According to mBEEF, a Cr substitutional on Pt (Cr_{Pt}) in CuF6Pt (space group P-1, no. 2) (1 out of 6) has a net spin magnetization integrated over the cell of 8 μ_B and a maximum local spin moment of 2.036 μ_B.